DFT results

Calculations on a Ti atom (bonded to 4 N at 1.90 to 2.22 Å and 2 O at 2.02 to 2.31 Å; 2.6 Å from the defect's centre; in the electrode's outer plane) at an N vacancy (in the electrode's outer plane) in a stack of TiN(001)/m-HfO2(010)/TiN(001) (+7.5 O/nm²) with PBEsol ΔSCF on r²SCAN geometries (remark: atoms' shifts narrowly missed their lab check; one small model of the interface; includes a wider rearrangement of the stack; atoms move off their sites) yield a Ti 2p core-level shift relative to the same atom in the defect-free structure of -0.54 eV, an initial-state contribution to the Ti 2p core-level shift relative to the same atom without the defect of -0.46 eV and a final-state (screening) contribution to the Ti 2p binding energy shift relative to the same atom in the defect-free structure of -0.08 eV.

With r²SCAN ΔSCF, we obtain for the (Mg_Ti–F_O) defect complex in anatase TiO2 (I41/amd) (charge -1, atom: Ti with 5 O at 1.83 to 2.03 Å and 1 F at 2.07 Å, 2.1 Å from the defect) (remark: such values missed their lab check, which had only other elements) a change in titanium 2p binding energy from its perfect-crystal value of -0.12 eV, a Ti 2p BE shift due to initial-state effects, relative to the perfect lattice of -0.22 eV and a final-state contribution to the Ti 2p core-level shift relative to the perfect crystal of 0.10 eV.